1. cubic CoGa12Zr4 (Im-3m): DFT (r2SCAN) Zr 4d contribution to N(EF) in states per eV per Zr atom 0.68, Co 3d contribution to N(EF) in states per eV per Co atom 0.72, Ga 4s contribution to N(EF) in states per eV per Ga atom 0.068, Ga 4p contribution to N(EF) in states per eV per Ga atom 0.16
2. rhombohedral GaPt2Sc4Zn (R-3m): DFT (r2SCAN) Sc 3d contribution to N(EF) in states per eV per Sc atom 0.46, Pt 5d contribution to N(EF) in states per eV per Pt atom 0.24, Zn 3d contribution to N(EF) in states per eV per Zn atom 0.007, Ga 4s contribution to N(EF) in states per eV per Ga atom 0.032, Ga 4p contribution to N(EF) in states per eV per Ga atom 0.35
3. rhombohedral AlLi2MgPd4 (R-3m): DFT (r2SCAN) Pd 4d contribution to N(EF) in states per eV per Pd atom 0.21, Al 3p contribution to N(EF) in states per eV per Al atom 0.58
4. hexagonal niobium ditelluride (NbTe2) (P63/mmc): r²SCAN+rVV10 Nb 4d contribution to N(EF) in states per eV per Nb atom 0.59, Te 5s contribution to N(EF) in states per eV per Te atom 0.007, Te 5p contribution to N(EF) in states per eV per Te atom 0.14
5. La5Pb3 (P63/mcm): DFT (r2SCAN) La 5d contribution to N(EF) in states per eV per La atom 0.67, La 4f contribution to N(EF) in states per eV per La atom 0.052, Pb 6s contribution to N(EF) in states per eV per Pb atom 0.004, Pb 6p contribution to N(EF) in states per eV per Pb atom 0.084
6. orthorhombic BaIn3Mg2 (Cmcm): DFT (r2SCAN) Ba 5d contribution to N(EF) in states per eV per Ba atom 0.81, In 5s contribution to N(EF) in states per eV per In atom 0.15, In 5p contribution to N(EF) in states per eV per In atom 0.51
7. tetragonal MgNiY2 (P4/mmm): DFT (r2SCAN) Y 4d contribution to N(EF) in states per eV per Y atom 0.74, Ni 3d contribution to N(EF) in states per eV per Ni atom 0.51
8. monoclinic Cl6Cu2MnNa (C2/c): r²SCAN+U Cu 3d contribution to N(EF) in states per eV per Cu atom 1.60, Mn 3d contribution to N(EF) in states per eV per Mn atom 0.18, Cl 3p contribution to N(EF) in states per eV per Cl atom 0.28
9. orthorhombic BiInSnSr (Pmmm): r²SCAN+rVV10 Bi 6p contribution to N(EF) in states per eV per Bi atom 0.34
10. Pt2AlSn (P21/m): DFT (r2SCAN) Pt 5d contribution to N(EF) in states per eV per Pt atom 0.18, Al 3p contribution to N(EF) in states per eV per Al atom 0.26, Sn 5s contribution to N(EF) in states per eV per Sn atom 0.066, Sn 5p contribution to N(EF) in states per eV per Sn atom 0.38
11. orthorhombic InSn3Y4 (Pmm2): DFT (r2SCAN) Y 4d contribution to N(EF) in states per eV per Y atom 0.85, In 5s contribution to N(EF) in states per eV per In atom 0.011, In 5p contribution to N(EF) in states per eV per In atom 0.33, Sn 5s contribution to N(EF) in states per eV per Sn atom 0.006, Sn 5p contribution to N(EF) in states per eV per Sn atom 0.22
12. orthorhombic MgPt6Zn5 (Immm): DFT (r2SCAN) Pt 5d contribution to N(EF) in states per eV per Pt atom 0.18, Zn 3d contribution to N(EF) in states per eV per Zn atom 0.008
13. orthorhombic Ag2Mg4Y (Cmmm): DFT (r2SCAN) Y 4d contribution to N(EF) in states per eV per Y atom 1.25, Ag 4d contribution to N(EF) in states per eV per Ag atom 0.041
14. SrCu4Bi (F-43m): DFT (r2SCAN) Sr 4d contribution to N(EF) in states per eV per Sr atom 0.14, Cu 3d contribution to N(EF) in states per eV per Cu atom 0.046, Bi 6s contribution to N(EF) in states per eV per Bi atom 0.080, Bi 6p contribution to N(EF) in states per eV per Bi atom 0.37
15. cubic Cr2MnTi (F-43m): DFT (r2SCAN) Ti 3d contribution to N(EF) in states per eV per Ti atom 1.21, Cr 3d contribution to N(EF) in states per eV per Cr atom 0.45, Mn 3d contribution to N(EF) in states per eV per Mn atom 0.63
16. tetragonal ordered Sr0.5Ca0.5Si2 (I-4m2): DFT (r2SCAN) Sr 4d contribution to N(EF) in states per eV per Sr atom 0.20, Ca 3d contribution to N(EF) in states per eV per Ca atom 0.17, Si 3p contribution to N(EF) in states per eV per Si atom 0.21
17. YAg5Al7 (Imm2): DFT (r2SCAN) Y 4d contribution to N(EF) in states per eV per Y atom 0.65, Ag 4d contribution to N(EF) in states per eV per Ag atom 0.046, Al 3p contribution to N(EF) in states per eV per Al atom 0.21
18. orthorhombic AuCu14Sn (Amm2): DFT (r2SCAN) Cu 3d contribution to N(EF) in states per eV per Cu atom 0.11, Au 5d contribution to N(EF) in states per eV per Au atom 0.097, Sn 5s contribution to N(EF) in states per eV per Sn atom 0.090, Sn 5p contribution to N(EF) in states per eV per Sn atom 0.50
19. AgAu4Zn7 (P-1): DFT (r2SCAN) Ag 4d contribution to N(EF) in states per eV per Ag atom 0.030, Au 5d contribution to N(EF) in states per eV per Au atom 0.048, Zn 3d contribution to N(EF) in states per eV per Zn atom 0.004
20. cubic SnTi3 (Pm-3m): DFT (r2SCAN) Ti 3d contribution to N(EF) in states per eV per Ti atom 1.00, Sn 5s contribution to N(EF) in states per eV per Sn atom 0.004, Sn 5p contribution to N(EF) in states per eV per Sn atom 0.075
21. YZr2Cu4Si4 (Immm): DFT (r2SCAN) Y 4d contribution to N(EF) in states per eV per Y atom 0.73, Zr 4d contribution to N(EF) in states per eV per Zr atom 1.08, Cu 3d contribution to N(EF) in states per eV per Cu atom 0.10, Si 3p contribution to N(EF) in states per eV per Si atom 0.17
22. orthorhombic As2GeZr3 (Immm): DFT (r2SCAN) Zr 4d contribution to N(EF) in states per eV per Zr atom 0.73, Ge 4s contribution to N(EF) in states per eV per Ge atom 0.009, Ge 4p contribution to N(EF) in states per eV per Ge atom 0.15, As 4s contribution to N(EF) in states per eV per As atom 0.009, As 4p contribution to N(EF) in states per eV per As atom 0.13
23. hexagonal Cu2Sn3 (P63/mmc): DFT (r2SCAN) Cu 3d contribution to N(EF) in states per eV per Cu atom 0.12, Sn 5s contribution to N(EF) in states per eV per Sn atom 0.11, Sn 5p contribution to N(EF) in states per eV per Sn atom 0.40
24. tetragonal FeMgRh2 (P4/mmm): DFT (r2SCAN) Fe 3d contribution to N(EF) in states per eV per Fe atom 0.19, Rh 4d contribution to N(EF) in states per eV per Rh atom 0.36
25. tetragonal B4N3Ni4Y3 (I4/mmm): DFT (r2SCAN) Y 4d contribution to N(EF) in states per eV per Y atom 0.43, Ni 3d contribution to N(EF) in states per eV per Ni atom 0.58, B 2p contribution to N(EF) in states per eV per B atom 0.22, N 2p contribution to N(EF) in states per eV per N atom 0.093
26. tetragonal Ga3GeLa2Zn4 (P-4m2): DFT (r2SCAN) La 5d contribution to N(EF) in states per eV per La atom 0.49, La 4f contribution to N(EF) in states per eV per La atom 0.11, Zn 3d contribution to N(EF) in states per eV per Zn atom 0.012, Ga 4s contribution to N(EF) in states per eV per Ga atom 0.036, Ga 4p contribution to N(EF) in states per eV per Ga atom 0.34, Ge 4s contribution to N(EF) in states per eV per Ge atom 0.085
27. orthorhombic InPt2Y (Amm2): DFT (r2SCAN) Y 4d contribution to N(EF) in states per eV per Y atom 0.29, Pt 5d contribution to N(EF) in states per eV per Pt atom 0.15, In 5s contribution to N(EF) in states per eV per In atom 0.063, In 5p contribution to N(EF) in states per eV per In atom 0.26
28. monoclinic CrGeTe3Tl (P21/m): r²SCAN+rVV10 Te 5p contribution to N(EF) in states per eV per Te atom 0.038
29. hexagonal AsNdPd (P63/mmc): DFT (r2SCAN) Nd 5d contribution to N(EF) in states per eV per Nd atom 0.57, Pd 4d contribution to N(EF) in states per eV per Pd atom 0.064, As 4s contribution to N(EF) in states per eV per As atom 0.006, As 4p contribution to N(EF) in states per eV per As atom 0.084
30. Zr3Rh7Si4 (C2/m): DFT (r2SCAN) Zr 4d contribution to N(EF) in states per eV per Zr atom 0.70, Rh 4d contribution to N(EF) in states per eV per Rh atom 0.41, Si 3p contribution to N(EF) in states per eV per Si atom 0.25
31. orthorhombic BeCdZr (Cmcm): DFT (r2SCAN) Zr 4d contribution to N(EF) in states per eV per Zr atom 0.72, Cd 4d contribution to N(EF) in states per eV per Cd atom 0.008
32. tetragonal Ba2Bi3CaPt4 (P-4m2): r²SCAN+rVV10 Ba 5d contribution to N(EF) in states per eV per Ba atom 0.43, Ca 3d contribution to N(EF) in states per eV per Ca atom 0.17, Pt 5d contribution to N(EF) in states per eV per Pt atom 0.30, Bi 6s contribution to N(EF) in states per eV per Bi atom 0.053, Bi 6p contribution to N(EF) in states per eV per Bi atom 0.43